Simulation summary

Within B3LYP-D4/C-PCM with 12 explicit outer waters, [WO2(C3H3O4)2(OH)]- in aqueous media (octahedral, singlet, ligand bound by 3 carboxyl O, protonated at carboxyl O ×2; ligand, in any protonation state: malonate) is found to have an avg. d(W–O_carboxyl) of 2.163 Å, an average W–O distance to the oxo ligands of 1.738 Å, a mean W–O(hydroxo) distance of 1.921 Å, a number of H-bonds donated to outer-shell waters of 1 and a H-bond count with outer waters (solute as acceptor) of 7.